First-principles data

Task: estimate the DFT-r2SCAN result for Y₄PtGa₁₂ (Im3̄m, No. 229).
Answer: superconducting Tc for a Coulomb pseudopotential of 0.10 0.20 K and superconducting Tc for a Coulomb pseudopotential of 0.16 0.00 K

Task: estimate the DFT-r2SCAN result for LuNi₂Al₃ (P6/mmm, No. 191).
Answer: superconducting Tc for a Coulomb pseudopotential of 0.10 0.00 K and superconducting Tc for a Coulomb pseudopotential of 0.16 0.00 K

Q: What does PBEsol + spin-orbit coupling give for Ir₂Si (Pnma, No. 62)?
A: The superconducting Tc for a Coulomb pseudopotential of 0.10 is 0.99 K and the superconducting Tc for a Coulomb pseudopotential of 0.16 is 0.19 K.

Q: What does DFT-PBEsol give for Pt₆Si₅ (P2₁/m, No. 11)?
A: The superconducting Tc for a Coulomb pseudopotential of 0.10 is 0.00 K and the superconducting Tc for a Coulomb pseudopotential of 0.16 is 0.00 K.

Q: What does DFT-r2SCAN give for W3Mo (Immm)?
A: The superconducting Tc for a Coulomb pseudopotential of 0.10 is 0.00 K and the superconducting Tc for a Coulomb pseudopotential of 0.16 is 0.00 K.

Task: estimate the DFT-r2SCAN result for Nb₃Se₂ (I4/mmm, No. 139).
Answer: superconducting Tc for a Coulomb pseudopotential of 0.10 0.80 K and superconducting Tc for a Coulomb pseudopotential of 0.16 0.11 K

Q: What does PBEsol + spin-orbit coupling give for Bi2AsTe (R-3m)?
A: The superconducting Tc for a Coulomb pseudopotential of 0.10 is 4.9 K and the superconducting Tc for a Coulomb pseudopotential of 0.16 is 3.0 K.

Task: estimate the DFT-r2SCAN result for Y₄Ag₃Al (P4/mmm, No. 123).
Answer: superconducting Tc for a Coulomb pseudopotential of 0.10 0.85 K and superconducting Tc for a Coulomb pseudopotential of 0.16 0.21 K

Task: estimate the DFT-r2SCAN result for Lu₃NiGa₅ (P6̄2m, No. 189).
Answer: superconducting Tc for a Coulomb pseudopotential of 0.10 0.00 K and superconducting Tc for a Coulomb pseudopotential of 0.16 0.00 K

Q: What does PBEsol + spin-orbit coupling give for Ta₂CrB₂ (P4/mbm, No. 127)?
A: The superconducting Tc for a Coulomb pseudopotential of 0.10 is 0.00 K and the superconducting Tc for a Coulomb pseudopotential of 0.16 is 0.00 K.

Task: estimate the DFT-r2SCAN result for Y₄AsPSe₂ (P2/m, No. 10).
Answer: superconducting Tc for a Coulomb pseudopotential of 0.10 0.00 K and superconducting Tc for a Coulomb pseudopotential of 0.16 0.00 K

Task: estimate the DFT-r2SCAN result for W₇Mo (Im3̄m, No. 229).
Answer: superconducting Tc for a Coulomb pseudopotential of 0.10 0.00 K and superconducting Tc for a Coulomb pseudopotential of 0.16 0.00 K

Q: What does PBEsol + spin-orbit coupling give for Zr₅CuBi₃ (P6₃/mcm, No. 193)?
A: The superconducting Tc for a Coulomb pseudopotential of 0.10 is 0.00 K and the superconducting Tc for a Coulomb pseudopotential of 0.16 is 0.00 K.

Task: estimate the DFT-r2SCAN result for ScAu₃ (Pmmn, No. 59).
Answer: superconducting Tc for a Coulomb pseudopotential of 0.10 0.00 K and superconducting Tc for a Coulomb pseudopotential of 0.16 0.00 K

Task: estimate the DFT-r2SCAN result for SrLaAg₂Ge₂ (P3̄m1, No. 164).
Answer: superconducting Tc for a Coulomb pseudopotential of 0.10 0.33 K and superconducting Tc for a Coulomb pseudopotential of 0.16 0.00 K

Q: What does PBEsol + spin-orbit coupling give for mitrofanovite Pt₃Te₄ (R3̄m, No. 166)?
A: The superconducting Tc for a Coulomb pseudopotential of 0.10 is 0.00 K and the superconducting Tc for a Coulomb pseudopotential of 0.16 is 0.00 K.

Task: estimate the DFT-r2SCAN result for SrMg₂Au (Cmcm, No. 63).
Answer: superconducting Tc for a Coulomb pseudopotential of 0.10 0.00 K and superconducting Tc for a Coulomb pseudopotential of 0.16 0.00 K

Q: What does DFT-r2SCAN give for germanium triphosphide (R3̄m, No. 166)?
A: The superconducting Tc for a Coulomb pseudopotential of 0.10 is 0.58 K and the superconducting Tc for a Coulomb pseudopotential of 0.16 is 0.00 K.

Q: What does DFT-r2SCAN give for titanium diphosphide (Pnma, No. 62)?
A: The superconducting Tc for a Coulomb pseudopotential of 0.10 is 0.00 K and the superconducting Tc for a Coulomb pseudopotential of 0.16 is 0.00 K.

Task: estimate the DFT-r2SCAN result for Zr₈C₅N₃ (R3̄m, No. 166).
Answer: superconducting Tc for a Coulomb pseudopotential of 0.10 2.1 K and superconducting Tc for a Coulomb pseudopotential of 0.16 0.35 K

Task: estimate the DFT-r2SCAN result for CaRu₂SiP (I4mm, No. 107).
Answer: superconducting Tc for a Coulomb pseudopotential of 0.10 0.91 K and superconducting Tc for a Coulomb pseudopotential of 0.16 0.11 K

Task: estimate the PBEsol + spin-orbit coupling result for YAu₂ (I4/mmm, No. 139).
Answer: superconducting Tc for a Coulomb pseudopotential of 0.10 0.00 K and superconducting Tc for a Coulomb pseudopotential of 0.16 0.00 K

Task: estimate the DFT-r2SCAN result for CaNiIn₄ (Cmcm, No. 63).
Answer: superconducting Tc for a Coulomb pseudopotential of 0.10 0.00 K and superconducting Tc for a Coulomb pseudopotential of 0.16 0.00 K

Q: What does DFT-r2SCAN give for Zr5SiSb3 (P63/mcm)?
A: The superconducting Tc for a Coulomb pseudopotential of 0.10 is 0.30 K and the superconducting Tc for a Coulomb pseudopotential of 0.16 is 0.00 K.